r²SCAN predicts that Ge2 Si4 W3 in #8 has a minimum first-shell distance around Ge of 2.596 Å and a longest Ge–X distance (X = first-shell neighbor) of 2.685 Å.
GGA-PBE predicts that RuPtGeSi in P21 (+3% biaxial strain in the (010) plane) (remark: doubtful) has a minimum first-shell distance around Ge of 2.529 Å.
GGA-PBEsol predicts that Ge1 O6 Si2 in #5 (+2.4% uniaxial strain along [001]) (remark: doubtful) has a minimum first-shell distance around Ge of 1.741 Å and a longest Ge–X distance (X = first-shell neighbor) of 1.745 Å.
PBE+D3(BJ) predicts that Ge5 P6 Si1 in #8 has a minimum first-shell distance around Ge of 2.357 Å and a longest Ge–X distance (X = first-shell neighbor) of 2.481 Å.